Q: What does r2SCAN give for Mg3CdWO6 (magnesium cadmium tungsten oxide) [R3m]?
A: The density is 5.553 g/cm³, the mean distance to the nearest neighbour is 1.951 Å, the lattice constant a is 3.345 Å, the lattice constant c is 43.08 Å and the mean distance from the W site to its 5 nearest neighbours is 1.976 Å.

Task: estimate the PBEsol result for Hg5S2Te4Zn [P3m1].
Answer: density 7.499 g/cm³, mean distance to the nearest neighbour 2.654 Å, lattice constant a 4.406 Å, lattice constant c 21.64 Å and mean distance from the Zn site to its 4 nearest neighbours 2.656 Å

Task: estimate the r2SCAN result for TiCoNi2 intermetallic [P4/mmm].
Answer: density 8.168 g/cm³, mean distance to the nearest neighbour 2.494 Å, lattice constant a 3.527 Å, lattice constant c 3.664 Å and mean distance from the Co site to its 12 nearest neighbours 2.526 Å

Q: What does r2SCAN give for Hf3Zr3PtSb2 [P-62m]?
A: The density is 10.69 g/cm³, the mean distance to the nearest neighbour is 2.851 Å, the lattice constant a is 7.786 Å, the lattice constant c is 3.693 Å and the mean distance from the Pt site to its 6 nearest neighbours is 2.674 Å.

Task: estimate the r2SCAN result for BaNbP2 [R-3m].
Answer: density 5.372 g/cm³, mean distance to the nearest neighbour 2.728 Å, lattice constant a 3.798 Å, lattice constant c 21.69 Å and mean distance from the Nb site to its 6 nearest neighbours 2.597 Å

Q: What does r2SCAN+rVV10 give for SnPb3O6 (tin lead oxide) [R3]?
A: The density is 8.369 g/cm³, the mean distance to the nearest neighbour is 2.132 Å, the lattice constant a is 5.596 Å and the mean distance from the Pb site to its first shell of neighbours is 2.240 Å.

Task: estimate the PBEsol result for Zn5Cu intermetallic [P4/mmm].
Answer: density 7.993 g/cm³, mean distance to the nearest neighbour 2.634 Å, lattice constant a 2.692 Å, lattice constant c 11.19 Å and mean distance from the Zn site to its 12 nearest neighbours 2.687 Å

Q: What does r2SCAN+rVV10 give for S2Se4WZr2 [P3m1]?
A: The density is 6.014 g/cm³, the mean distance to the nearest neighbour is 2.586 Å, the lattice constant a is 3.619 Å, the lattice constant c is 18.17 Å and the mean distance from the W site to its 6 nearest neighbours is 2.536 Å.

Task: estimate the r2SCAN result for ZnO (zinc oxide) [R3m].
Answer: density 5.685 g/cm³, mean distance to the nearest neighbour 1.976 Å, lattice constant a 3.236 Å, lattice constant c 23.59 Å and mean distance from the Zn site to its 4 nearest neighbours 1.976 Å
In experiments on ZnO (zincite, P63mc), the density is 5.6 g/cm³ (synthetic).

Q: What does r2SCAN give for Cu (copper) [R-3m]?
A: The density is 9.224 g/cm³, the mean distance to the nearest neighbour is 2.521 Å, the lattice constant a is 2.521 Å, the lattice constant c is 18.70 Å and the mean distance from the Cu site to its 12 nearest neighbours is 2.529 Å.
When Cu (phase not stated) is measured, the density is 8.96 g/cm³ (cubic).

Task: estimate the r2SCAN result for Mg3RuPd2Si3 [P-62m].
Answer: density 5.736 g/cm³, mean distance to the nearest neighbour 2.589 Å, lattice constant a 7.102 Å, lattice constant c 3.122 Å and mean distance from the Si site to its 4 nearest neighbours 2.549 Å

Task: estimate the PBEsol result for BiCd2MgSb [Cmc2_1].
Answer: density 7.746 g/cm³, mean distance to the nearest neighbour 3.034 Å, lattice constant a 4.669 Å, lattice constant b 16.71 Å, lattice constant c 6.372 Å and mean distance from the Cd site to its first shell of neighbours 3.362 Å

Task: estimate the PBEsol result for LiSr2AgP2 (lithium strontium silver phosphide) [P-6m2].
Answer: density 4.397 g/cm³, mean distance to the nearest neighbour 2.748 Å, lattice constant a 4.357 Å, lattice constant c 8.087 Å and mean distance from the Sr site to its 12 nearest neighbours 3.227 Å

Q: What does r2SCAN give for quaternary Heusler CoFeGaMn (-0.75% biaxial strain in the (001) plane)?
A: The density is 8.065 g/cm³, the mean distance to the nearest neighbour is 2.522 Å, the shortest distance from Mn to its first shell of neighbours is 2.522 Å, the longest distance from Mn to its first shell of neighbours is 2.522 Å and the strain normal to the (001) plane is 3.922 %.

Task: estimate the r2SCAN result for VRu2MoN4 (vanadium ruthenium molybdenum nitride) [P3m1].
Answer: density 8.602 g/cm³, mean distance to the nearest neighbour 2.040 Å, lattice constant a 2.806 Å, lattice constant c 11.47 Å and mean distance from the V site to its 6 nearest neighbours 2.043 Å

Q: What does r2SCAN+rVV10 give for Ge4Sb2Se7 [R-3m]?
A: The density is 5.792 g/cm³, the mean distance to the nearest neighbour is 2.787 Å, the lattice constant a is 3.984 Å, the lattice constant c is 68.01 Å and the mean distance from the Se site to its first shell of neighbours is 2.831 Å.